{"formula": "trigonal lanthanum rhodium iodide (LaRhI)", "sg": "P3̄m1", "case": "temperature: 30", "xc": "Boltzmann equation in r2SCAN+rVV10", "remark": "without scattering by electrons", "orientation-averaged phonon thermal conductivity at 30 K from r²SCAN Boltzmann transport calculations [W m-1 K-1]": 44.57, "smallest eigenvalue of the κL tensor at 30 K (r2SCAN-BTE) [W m-1 K-1]": 8.81, "highest-to-lowest directional ratio of lattice thermal conductivity κl at 30 K obtained by solving the BTE with r2SCAN force constants": 7.08}